SiO<sub>2</sub> on pseudomorphic Si<sub>0.75</sub>Ge<sub>0.25</sub>(001) with the in-plane lattice constant of Si, Si dangling bond (backed by two Si and one Ge, a model of the Pb1 centre) near the interface, 1.0 Å into the Si0.75Ge0.25 from interface 1, total charge +1, reaction: Si-H + H in a bond of the channel → bare Si + H2 by HISS + transition-state theory with a kT/h prefactor (remark: one path at one site in one model; the H2 is bound to the site; the same calculation in HSE06 missed its lab check) → log10 of the backward rate constant in s⁻¹, including ZPE correction, at 125 °C 6.2, log10 of the backward rate constant in s⁻¹, including ZPE correction, at 400 °C 9.2
regular Al-Sn bond near the interface of amorphous Al2O3 on SnO(001), 0.7 Å into the SnO from interface 1, total charge 0, reaction: Al-Sn + H2O → Al-OH + H-Sn by r2SCAN+rVV10 + transition-state theory with a kT/h prefactor (remark: one path at one site in one model; an end point may not be fully relaxed; not checked against measurements) → log10 of the backward rate constant in s⁻¹, including ZPE correction, at 125 °C -5.3, log10 of the backward rate constant in s⁻¹, including ZPE correction, at 400 °C 2.3
O vacancy in the vicinity of the a-InGa<sub>3</sub>Zn<sub>2</sub>O<sub>8</sub>/a-HfO<sub>2</sub> interface, 0.2 Å into the amorphous HfO2 from interface 1, total charge +2, reaction: H in the O vacancy + H on a nearby anion → the vacancy + H2 by r2SCAN + transition-state theory with a kT/h prefactor (remark: one path at one site in one model; the products have a lower arrangement; not checked against measurements) → log10 of the backward rate constant in s⁻¹, including ZPE correction, at 125 °C 8.9, log10 of the backward rate constant in s⁻¹, including ZPE correction, at 400 °C 10.7
normally coordinated O atom near the a-Al<sub>2</sub>O<sub>3</sub>/bixbyite In<sub>2</sub>O<sub>3</sub>(001) interface, 1.9 Å into the amorphous Al2O3 from interface 1, total charge +1, reaction: O-H → H on another O, sought towards the channel's middle by r2SCAN + transition-state theory with a kT/h prefactor (remark: one path at one site in one model; the products have a lower arrangement; not checked against measurements) → log10 of the backward rate constant in s⁻¹, including ZPE correction, at 125 °C 8.7, log10 of the backward rate constant in s⁻¹, including ZPE correction, at 400 °C 10.6